crystal  symmetry  case  functional  remark  result
first intermediate in the aqueous cleavage of the Si-P bond of SiF3-PH2 (a cluster model of phosphorus-doped silicon) by water  -  3 further explicit waters, in pure water, associative path; at this point: adduct  B3LYP-D4/C-PCM  -  Si-P bond distance (bond to the leaving group) 2.257 Å; silicon–oxygen distance in the new bond 1.730 Å; angle subtended at the central atom by the added group and the leaving group 122 degrees
bare Mo(110)  -  band of the antisymmetric deformation of CH3 bonded to C (the higher in wavenumber of 2 such; 2 modes per cell) at the reacting site after the step ZnEt2 → ZnEt* + Et*, 1.1 nm² cell  rev-vdW-DF2  such values missed their lab check in r2SCAN+rVV10; the product may have lower forms  intensity-weighted centroid of the harmonic frequencies 1435 cm-1
ZrHfO₄  P1̄  scandium substituting for zirconium, an ordered alloy  r2SCAN with HSE06 band edges + a polaron self-interaction correction  a charge may not be stable; this method missed its lab check on levels  ZPL (e⁻ capture at q = 0) 4.54 eV; relaxation energy E_rel (electron capture, initial charge 0) 1.07 eV; ⟨ħω⟩ (e⁻ capture, initial q = 0) 51 meV; lower bound to the Huang-Rhys S factor for electron capture at a centre in charge state 0 20.9; classical nonradiative multiphonon (NMP) barrier for electron capture in charge state 0 2.83 eV; spectral width of the emission at T = 300 K (e⁻ capture, initial q = 0) 0.63 eV
dissociation of adsorbed Al(acac) into Al* and acac* on Al/Ru-terminated RuAl(110)  -  acac: acetylacetonate  harmonic transition-state theory on r2SCAN+rVV10//rev-vdW-DF2  the same calculation in rev-vdW-DF2 missed its lab check on barriers; a much lower path may exist; DFT didn't follow the whole path; the slab's lower magnetic state isn't used  log10 of the forward rate constant in s⁻¹ at 200 °C -1.7; log10 of the forward rate constant in s⁻¹ at 300 °C 0.6; log10 of the forward rate constant in s⁻¹ at 400 °C 2.1; log10 of the reverse rate coefficient in s⁻¹ per surface site at 300 °C, for unit coverages of the reacting species 6.2
amorphous In-Zn-O with In:Zn = 1:5  -  Zn atom (bonded to 4 O; 3.71 Å from the defect) at an O vacancy with one H 2.3 Å away (charge -1; as H on metal; the missing O was bonded to 1 In and 4 Zn; the metals nearest to the vacant site are Zn at 1.5 Å, Zn at 1.7 Å, Zn at 2.0 Å, Zn at 2.4 Å and In at 2.4 Å)  DFT (r2SCAN)  not checked against measurements; a learned potential made the glass; it may ionize in a larger cell; metals trap two of the electrons, and in HSE06 such forms are almost never as stable as charge +1; without the cell's charged background, about 0.2 eV higher per unit of positive charge; with the core hole its sign may differ  Zn 1s XPS binding energy shift (initial-state approximation) referenced to the mean of all Zn sites in the defect-free film -0.31 eV; initial-state Zn 1s core-level binding energy shift relative to the same atom in the defect-free structure -0.05 eV
α-cristobalite SiO2(101) with 4.9 single silanols per nm²  -  band of the O-H stretch of weakly hydrogen-bonded OH bonded to Si (the higher in wavenumber of 2 such; 2 modes per cell) at the reacting site before the step O-H* + Si(nPr)(OMe)3 → O-Si(OMe)3* + C3H8, 1.6 nm² cell  r2SCAN+rVV10  such values missed their lab check in r2SCAN+rVV10  intensity-weighted centroid of the harmonic frequencies 3773 cm-1; vibrational wavenumber in the harmonic approximation with hydrogen exchanged for deuterium 2748 cm-1
monoclinic Al₇BN₈  Cm  interstitial silicon atom, an ordered alloy  DD-RSH-CAM  a lower state may be missing; a charge may not be stable; the carriers may be the host's own; not converged with the cell's size; this method missed its lab check  trap level Et − Ev (2−/3−) 5.87 eV; trap depth Ec − Et (2−/3−) 0.03 eV
Si₀.₅Ge₀.₅(100)-2×1 with one H saturating the dangling bond of each dimer atom  -  etch step (*Ge)(*GeH)(*Si)SiH + H2O2(g) → (*GeH)(*Si)SiH(OH) + *Ge(OH) (H2O2 breaking the Si-Ge back bond), at the Si that starts bonded to H at 1.49, Si at 2.36, Ge at 2.40 and Ge at 2.45 Å, whose 2.40 Å bond breaks, 1.22 nm² cell  r2SCAN+rVV10  not checked against measurements; one random arrangement of the alloy  relative energy of the product (separated reactants = 0) -3.75 eV
monoclinic HfO2(010) between TiN(001) electrodes with 7.5 more O per nm²  -  Ti atom (bonded to 3 O at 1.85 to 2.17 Å, 3 N at 2.05 to 2.63 Å and 1 F at 2.47 Å; bonded to the added F; 0.9 Å outside the electrode's outer plane) at interstitial F (0.6 Å outside the electrode's outer plane) in a stack  r2SCAN ΔSCF  atoms' shifts narrowly missed their lab check; one small model of the interface; includes a wider rearrangement of the stack; atoms move off their sites  Ti 2p core-level shift relative to the same atom in the defect-free structure -0.17 eV
formation of SiH₃(OH) and Hf(OH)₂(OSiH₃)₂ from H₂O and Hf(OH)(OSiH₃)₃ in aqueous solution  -  undissociated molecules at 1 mol/L in pure water, no explicit solvent  r2SCAN-D4/SMD//B3LYP-D4  checked against only a few measurements  Gibbs free energy of reaction at 25 °C 14.0 kJ/mol
amorphous Ga-Zn-O with Ga:Zn = 1:2  -  Zn atom (bonded to 4 O; 2.52 Å from the defect) at interstitial H (charge -1; as a hydroxyl; nearest metals Ga at 2.4 Å, Zn at 2.4 Å, Zn at 2.5 Å, Zn at 2.6 Å and Zn at 2.7 Å)  HSE06 on r2SCAN geometries  such values missed their lab check; a learned potential made the glass; metals trap two of the electrons, and in HSE06 such forms are almost never as stable as charge +1  ⁶⁷Zn quadrupolar coupling constant C_Q 19.1 MHz
sphalerite (ZnS)  -  interstitial tantalum atom, with the pure elements as reservoirs  hybrid DFT (HSE06)  a lower state may be missing; an unsure finite-size correction; a hybrid suits this metal reservoir poorly; not checked against measurements  energy of formation for net charge +5 with the electron chemical potential at the VBM -0.07 eV
TaCl₃(NH₂)⁺ formation from gas-phase TaCl₄(NH₂) (e⁻ + TaCl₄(NH₂) → TaCl₃(NH₂)⁺ + Cl + 2e⁻)  -  -  CCSD(T)//ωB97X-D3(BJ)  not checked against measurements  minimum energy thermochemically required for the reaction at 0 K 10.64 eV
OsSi  Pm-3m  free-standing 0.21 nm thick (110) film, 1 atomic layer, 300 K, current along [001]  DFT (r2SCAN)  not checked against measurements; magnetic here, unlike the bulk, perhaps spuriously  ballistic conductance per unit width for a Fermi level shift of -0.2 eV 3.04 G₀/nm; ballistic conductance per unit width for a Fermi level shift of -0.1 eV 3.02 G₀/nm; ballistic conductance per unit width for a Fermi level shift of +0.1 eV 3.52 G₀/nm; ballistic conductance per unit width for a Fermi level shift of +0.2 eV 3.73 G₀/nm
arsenic vacancy near the interface of (110)-oriented GaAs with HfO₂  -  0.9 Å into the GaAs from interface 1, the upper (110) face of GaAs against HfO2, at a site bonded to 3 Ga + 1 Hf  DFT (r2SCAN)  one site in one model; includes a wider rearrangement of the stack; not converged with the cell's size; the same calculation in HSE06 missed its lab check  trap energy ET − EV for the +1/-1 transition, with respect to the GaAs valence band 0.39 eV
gas-phase dissociation Hf(iPr)(NMe2)3 → Hf(NMe2)3 + iPr  -  -  PBE0-D3(BJ)//ωB97X-D3(BJ)  not checked against measurements  BDE(0 K) 2.90 eV
excess Mo atom in non-crystalline Y₂O₃  -  charge 0, mean over cells  r2SCAN+rVV10 on r2SCAN geometries  not checked against measurements; a learned potential made the glass; charge or spin leaves the guest in some cells; a saddle is unconfirmed; may be too low, as a lower state was found; a lower path may be missing  overall barrier to travel 10 Å from the most stable position 4.40 eV
amorphous phase of In-Ga-Zn-O with 2:1:1 cation stoichiometry  -  O atom (bonded to 2 In and 1 Ga; 3.85 Å from the defect) at an O vacancy holding one H (charge -1; as H on metal; the missing O was bonded to 1 Ga and 2 Zn; nearest metals Zn at 1.6 Å, Ga at 1.6 Å, Zn at 2.6 Å, Zn at 2.7 Å and Zn at 3.4 Å)  DFT (r2SCAN)  not checked against measurements; a learned potential made the glass; it may ionize in a larger cell; metals trap two of the electrons, and in HSE06 such forms are almost never as stable as charge +1; without the cell's charged background, about 0.2 eV higher per unit of positive charge; with the core hole its sign may differ  O 1s XPS binding energy shift (initial-state approximation) referenced to the mean of all O sites in the defect-free film -0.18 eV; initial-state O 1s core-level binding energy shift relative to the same atom in the defect-free structure -0.15 eV
tetragonal ZnMgSe₂  P4̄m2  lithium substituting for zinc, an ordered alloy  r2SCAN+rVV10 with HSE06 band edges + a polaron self-interaction correction  the host's gap may be too narrow; this method missed its lab check  acceptor ionization energy (0/−) 0.53 eV; trap depth Ec − Et (0/−) 2.41 eV
reaction ScCp2Cl* → ScCp2* + Cl* on Al/Sc-terminated Al3Sc(111) precovered with 3.4 CH3CH(CH2)CH3 per nm²  -  2.03 nm² cell  harmonic transition-state theory on optB88-vdW//rev-vdW-DF2  the same calculation in rev-vdW-DF2 missed its lab check on clean surfaces' barriers; the barrier may be too high, as the path starts above the reactants' lowest state; may be too fast, as any rise to the separated fragments isn't counted  log10 of the forward rate constant in s⁻¹ at 200 °C -5.0; log10 of the forward rate constant in s⁻¹ at 300 °C -2.2; log10 of the forward rate constant in s⁻¹ at 400 °C -0.2; log₁₀ of the reaction probability per gas-surface collision at 300 °C, without blocking by the layer -13.3
reaction Rh(C2H4)2(acac)* → Rh(C2H4)(acac)* + C2H4* on Rh(111) precovered with 1.3 acac per nm²  -  1.57 nm² cell, acac: acetylacetonate  optB88-vdW//rev-vdW-DF2  the same calculation in rev-vdW-DF2 missed its lab check on clean surfaces' barriers; DFT didn't follow the whole path  forward activation barrier from the adsorbed reactant 0.61 eV; apparent activation energy relative to the gas-phase reactant -1.80 eV
supported Zn_6 cluster on bare TaC(100)  -  unreacted with the surface  r2SCAN+rVV10  this method missed its lab check; a larger cell may hold a lower, longer shape  energy of the heaped or upright form relative to the flat-lying form 0.22 eV
a free-standing (101) film of 6 cation layers cut from tetragonal (P42/nmc) ZrO2  -  indexed on a 3.6 × 3.6 × 5.2 Å cell, bare, doped with 1 Al for Zr and 1 F for O per 45 Å² cell, dopants in the second cation layer  one-shot HSE06 on r2SCAN+rVV10 orbitals and geometries  the same calculation in r2SCAN+rVV10 missed its lab check  dopant segregation energy referenced to the central layers of the film (negative values favour segregation) -0.299 eV per Al
non-crystalline CaMgSi₂O₆  -  reaction Mg-O + HF → Mg-F + H-O of one molecule with one Mg-O bond, at one 2 Å bond picked for a low transition state, with the attacked Mg bonded to 5 O, and the leaving O to 1 Si, 2 Mg and 1 Ca at angles of 93°, 113° and 118° to the bond  r2SCAN+rVV10  this method missed its lab check on reaction energies; a learned potential made the glass; other bonds change too; the search is unsure in glasses with a metal; the molecule splits at another bond first; the attacked bond doesn't fully break  energy of the product minus that of the free molecule plus the empty glass -1.55 eV